Simulation summary

In3Al3As5P (space group Cm) by r2SCAN+D3(BJ) (remark: doubtful: it includes the strain energy of another functional's geometry) => mixing enthalpy with respect to Cm InAlAs2 and Cm InAlP2 2.673 meV per atom